formula; space group; case; method; remark; work function Φ [eV]; experimental value
orthorhombic W₃Mo; Cmmm; (010) face, thickness t = 6.7 Å; PBE; -; 4.79; -
fcc Ca; Fm-3m; (110) surface, 5.9 Å film; r2SCAN; -; 2.83; Ca (Fm-3m): work function = 2.87 eV (photoelectric)
orthorhombic PbSiCSn; Pmm2; atomically thin sheet, 1 monolayer; vdW-DF-cx; doubtful; 4.29; -
orthorhombic In₂GaAsSb₂; Imm2; (010) face, thickness t = 13.5 Å; PBE; -; 4.49; -